Simulation summary

rev-vdW-DF2 predicts that W(110) with adsorbed SiCl3CH3 has a shortest Cl–W bond length between adsorbate and surface of 2.75 Å, a length of the C–H bond in the adsorbed state of 1.10 Å, a length of the C–Si bond in the adsorbed state of 1.84 Å and a max. Si-Cl bond length (adsorbate) of 2.10 Å.